r2SCAN meta-GGA run on tetragonal Pd12In3Al [P4/mmm] finished: states at the Fermi level per eV per atom of its element (Pd 4d) = 0.71, states at the Fermi level per eV per atom of its element (In 5s) = 0.18, states at the Fermi level per eV per atom of its element (In 5p) = 0.16, states at the Fermi level per eV per atom of its element (Al 3p) = 0.13
r2SCAN meta-GGA run on tetragonal Fe2Pd3Cu [P4/mmm] finished: states at the Fermi level per eV per atom of its element (Fe 3d) = 1.00, states at the Fermi level per eV per atom of its element (Pd 4d) = 0.29, states at the Fermi level per eV per atom of its element (Cu 3d) = 0.21
r2SCAN+rVV10 run on orthorhombic Y6ZnTe2 [Pnma] finished: states at the Fermi level per eV per atom of its element (Y 4d) = 0.72, states at the Fermi level per eV per atom of its element (Zn 3d) = 0.018, states at the Fermi level per eV per atom of its element (Te 5s) = 0.007, states at the Fermi level per eV per atom of its element (Te 5p) = 0.047
r2SCAN meta-GGA run on monoclinic Sc4GaAsTe2 [P2/m] finished: states at the Fermi level per eV per atom of its element (Te 5p) = 0.063
r2SCAN meta-GGA run on tetragonal Zr5Fe4Rh [P4/mmm] finished: states at the Fermi level per eV per atom of its element (Zr 4d) = 0.44, states at the Fermi level per eV per atom of its element (Fe 3d) = 0.85, states at the Fermi level per eV per atom of its element (Rh 4d) = 0.38
r2SCAN meta-GGA run on VCoRuSi [F-43m] finished: states at the Fermi level per eV per atom of its element (V 3d) = 0.62, states at the Fermi level per eV per atom of its element (Co 3d) = 0.26, states at the Fermi level per eV per atom of its element (Ru 4d) = 0.21, states at the Fermi level per eV per atom of its element (Si 3p) = 0.12
r2SCAN meta-GGA run on tetragonal La5CuZn4 [P4/mmm] finished: states at the Fermi level per eV per atom of its element (La 5d) = 1.40, states at the Fermi level per eV per atom of its element (La 4f) = 0.13, states at the Fermi level per eV per atom of its element (Cu 3d) = 0.16, states at the Fermi level per eV per atom of its element (Zn 3d) = 0.019
r2SCAN meta-GGA run on orthorhombic Ba6MgCu2 [Immm] finished: states at the Fermi level per eV per atom of its element (Ba 5d) = 0.78, states at the Fermi level per eV per atom of its element (Cu 3d) = 0.035
r2SCAN meta-GGA run on Ni2IrZn [Cm] finished: states at the Fermi level per eV per atom of its element (Ni 3d) = 0.78, states at the Fermi level per eV per atom of its element (Ir 5d) = 1.14, states at the Fermi level per eV per atom of its element (Zn 3d) = 0.013
r2SCAN+rVV10 run on rhombohedral Ag3NpCl8 [R-3m] finished: states at the Fermi level per eV per atom of its element (Ag 4d) = 1.11, states at the Fermi level per eV per atom of its element (Np 6d) = 0.078, states at the Fermi level per eV per atom of its element (Np 5f) = 0.38, states at the Fermi level per eV per atom of its element (Cl 3p) = 0.54
r2SCAN meta-GGA run on hexagonal Sr2Zn2SnSi [P-6m2] finished: states at the Fermi level per eV per atom of its element (Sr 4d) = 0.39, states at the Fermi level per eV per atom of its element (Zn 3d) = 0.004, states at the Fermi level per eV per atom of its element (Sn 5s) = 0.003, states at the Fermi level per eV per atom of its element (Sn 5p) = 0.22, states at the Fermi level per eV per atom of its element (Si 3p) = 0.053
r2SCAN+rVV10 run on TaBS [R-3m] finished: states at the Fermi level per eV per atom of its element (Ta 5d) = 0.33, states at the Fermi level per eV per atom of its element (B 2p) = 0.043, states at the Fermi level per eV per atom of its element (S 3p) = 0.075
r2SCAN meta-GGA run on orthorhombic Yb3Ga8 [Immm] finished: states at the Fermi level per eV per atom of its element (Yb 5d) = 0.43, states at the Fermi level per eV per atom of its element (Yb 4f) = 0.99, states at the Fermi level per eV per atom of its element (Ga 4s) = 0.025, states at the Fermi level per eV per atom of its element (Ga 4p) = 0.23
r2SCAN meta-GGA run on tetragonal Hf4SnSi [P4/mcc] finished: states at the Fermi level per eV per atom of its element (Hf 5d) = 0.47, states at the Fermi level per eV per atom of its element (Sn 5s) = 0.013, states at the Fermi level per eV per atom of its element (Sn 5p) = 0.089, states at the Fermi level per eV per atom of its element (Si 3p) = 0.085
r2SCAN meta-GGA run on rhombohedral V2IrN [R-3m] finished: states at the Fermi level per eV per atom of its element (V 3d) = 0.70, states at the Fermi level per eV per atom of its element (Ir 5d) = 0.52, states at the Fermi level per eV per atom of its element (N 2p) = 0.043
r2SCAN meta-GGA run on cubic MgCuAuGa [F-43m] finished: states at the Fermi level per eV per atom of its element (Cu 3d) = 0.060, states at the Fermi level per eV per atom of its element (Au 5d) = 0.058, states at the Fermi level per eV per atom of its element (Ga 4s) = 0.074, states at the Fermi level per eV per atom of its element (Ga 4p) = 0.38
r2SCAN meta-GGA run on orthorhombic Y7AgS5 [Cmcm] finished: states at the Fermi level per eV per atom of its element (Ag 4d) = 0.083, states at the Fermi level per eV per atom of its element (Y 4d) = 0.79, states at the Fermi level per eV per atom of its element (S 3p) = 0.074
r2SCAN+rVV10 run on rhombohedral Y4Te3S [R-3m] finished: states at the Fermi level per eV per atom of its element (Y 4d) = 0.65, states at the Fermi level per eV per atom of its element (Te 5s) = 0.006, states at the Fermi level per eV per atom of its element (Te 5p) = 0.065, states at the Fermi level per eV per atom of its element (S 3p) = 0.029
r2SCAN meta-GGA run on Ni8P [I4/mmm] finished: states at the Fermi level per eV per atom of its element (Ni 3d) = 0.81, states at the Fermi level per eV per atom of its element (P 3p) = 0.26
r2SCAN meta-GGA run on monoclinic Y2FeSi2 [C2/m] finished: states at the Fermi level per eV per atom of its element (Y 4d) = 0.51, states at the Fermi level per eV per atom of its element (Fe 3d) = 0.65, states at the Fermi level per eV per atom of its element (Si 3p) = 0.12
r2SCAN meta-GGA run on orthorhombic CeSi5 [Immm] finished: states at the Fermi level per eV per atom of its element (Ce 5d) = 0.29, states at the Fermi level per eV per atom of its element (Ce 4f) = 1.42, states at the Fermi level per eV per atom of its element (Si 3p) = 0.23
r2SCAN meta-GGA run on tetragonal Sc4TiN4 [I4/m] finished: states at the Fermi level per eV per atom of its element (Sc 3d) = 0.38, states at the Fermi level per eV per atom of its element (Ti 3d) = 1.24, states at the Fermi level per eV per atom of its element (N 2p) = 0.049
r2SCAN meta-GGA run on monoclinic Sc4Ni3 [C2/m] finished: states at the Fermi level per eV per atom of its element (Sc 3d) = 0.67, states at the Fermi level per eV per atom of its element (Ni 3d) = 0.20
r2SCAN meta-GGA run on cubic TiCrMn2 [Fm-3m] finished: states at the Fermi level per eV per atom of its element (Ti 3d) = 1.27, states at the Fermi level per eV per atom of its element (Cr 3d) = 0.54, states at the Fermi level per eV per atom of its element (Mn 3d) = 0.59
r2SCAN meta-GGA run on monoclinic Ca2Rh2Si [C2/c] finished: states at the Fermi level per eV per atom of its element (Ca 3d) = 0.24, states at the Fermi level per eV per atom of its element (Rh 4d) = 0.44, states at the Fermi level per eV per atom of its element (Si 3p) = 0.64
r2SCAN meta-GGA run on La2ScAgO [P4/mmm] finished: states at the Fermi level per eV per atom of its element (La 5d) = 1.23, states at the Fermi level per eV per atom of its element (La 4f) = 0.12, states at the Fermi level per eV per atom of its element (Sc 3d) = 1.16, states at the Fermi level per eV per atom of its element (Ag 4d) = 0.13, states at the Fermi level per eV per atom of its element (O 2p) = 0.027
r2SCAN meta-GGA run on TaNi6Al [P4/mmm] finished: states at the Fermi level per eV per atom of its element (Ta 5d) = 0.088, states at the Fermi level per eV per atom of its element (Ni 3d) = 0.099, states at the Fermi level per eV per atom of its element (Al 3p) = 0.19
r2SCAN meta-GGA run on Zr2NbSn [P4/mmm] finished: states at the Fermi level per eV per atom of its element (Zr 4d) = 0.62, states at the Fermi level per eV per atom of its element (Nb 4d) = 0.88, states at the Fermi level per eV per atom of its element (Sn 5s) = 0.017, states at the Fermi level per eV per atom of its element (Sn 5p) = 0.29
r2SCAN meta-GGA run on hexagonal Hf3Ru3SiP2 [P-62m] finished: states at the Fermi level per eV per atom of its element (Hf 5d) = 0.58, states at the Fermi level per eV per atom of its element (Ru 4d) = 0.52, states at the Fermi level per eV per atom of its element (Si 3p) = 0.25, states at the Fermi level per eV per atom of its element (P 3p) = 0.084
r2SCAN+rVV10 run on hexagonal Ba3ScTe5 [P63/mcm] finished: states at the Fermi level per eV per atom of its element (Ba 5d) = 0.046, states at the Fermi level per eV per atom of its element (Sc 3d) = 0.060, states at the Fermi level per eV per atom of its element (Te 5s) = 0.005, states at the Fermi level per eV per atom of its element (Te 5p) = 0.21
r2SCAN meta-GGA run on monoclinic CaAu2Al3 [C2/m] finished: states at the Fermi level per eV per atom of its element (Ca 3d) = 0.38, states at the Fermi level per eV per atom of its element (Au 5d) = 0.081, states at the Fermi level per eV per atom of its element (Al 3p) = 0.37
r2SCAN meta-GGA run on rhombohedral YPt2Zn [R-3m] finished: states at the Fermi level per eV per atom of its element (Y 4d) = 0.48, states at the Fermi level per eV per atom of its element (Pt 5d) = 0.15, states at the Fermi level per eV per atom of its element (Zn 3d) = 0.010